| formula | symmetry | case | method | remark | result | lab value |
|---|---|---|---|---|---|---|
| Be2Ir4GaAl | R-3m | - | DFT (PBEsol) | doubtful: the average over energy may be far from the value at the Fermi level itself, and can even change the other way | DOS near EF (about ±0.4 eV) 0.305 states/eV per atom | - |
| HfWNi4 | - | (100)-oriented film, ~8 Å thick ({001} of the parent tetragonal lattice), outermost Ni replaced by Pt | SCAN | - | DOS near EF (about ±0.2 eV) 0.750 states/eV per atom | - |
| NbWSi4(100) surface | C2/m | 16.0-Å-thick slab | DFT (PBEsol) | - | surface formation energy 2.37 J m-2 | - |
| Pd4Sb4TeSe3 | R3 | - | DFT (PBE) | - | calculated bandgap energy 0.00 eV | - |
| Hf2ZrS6 | C2/m | ultrathin sheet, 2-layer-thick film | PET-OMat-S+D3(BJ) (machine-learned potential) | - | cleaving energy 0.43 J m-2 | - |
| AgCuS2(010) surface | P21/c | 7.2-Å-thick slab | DFT (PBE) | - | nearest-neighbor distance averaged over all atoms 2.270 Å; extent of the slab's atomic coordinates along the surface normal 4.940 Å; minimum interatomic distance 2.117 Å | - |
| zircon-type ZrSiO4(110) surface | - | 4.6-Å-thick slab | HSE06@PBE | - | EA 3.00 eV | - |
| rock-salt indium nitride(001) surface | - | 4.7-Å-thick slab | MACE-MPA-0 (machine-learned potential) | - | surface formation energy 0.70 J m-2 | - |
| IrCo2Ga3 | P4/mmm | - | DFT (PBEsol) | - | wavenumber of the lowest-lying optical phonon at the Brillouin zone centre (negative if imaginary) 84.18 1/cm | - |
| ZrTiO4 | Pmma | - | DFT (PBEsol) | - | cell parameter a 3.891 Å; b lattice parameter 3.876 Å; unit-cell parameter c 10.14 Å | - |
| Rb2ClI(110) surface | P4/mmm | 14.6-Å-thick slab | HSE06@PBE | - | calculated minimum direct energy gap 4.501 eV | - |
| FePt2Hg(110) surface | P4/mmm | 8.1-Å-thick slab | r2SCAN meta-GGA | doubtful | spin polarisation of the electronic states near the Fermi level -60.49 % | - |
| YIn2Ga9N12 | P1 | - | PET-OMat-S (machine-learned potential) | - | volume 12.9 Å³/atom | - |
| In3AlB2N6 | P31m | - | TPSS | - | volume 11.4 Å³/atom | - |
| hexagonal lithium phosphide | P63/mmc | (0001) biaxial strain, ε∥ = +2% | DFT (PBEsol) | - | cell parameter a 4.314 Å; unit-cell parameter c 7.496 Å | unstrained Li3P (Na3As type, P63/mmc): a = 4.273, c = 7.594 Å |
| SnGe | R-3m | - | r2SCAN meta-GGA | doubtful: it includes the strain energy of another functional's geometry | formation energy from the elements 0.13 eV per atom | - |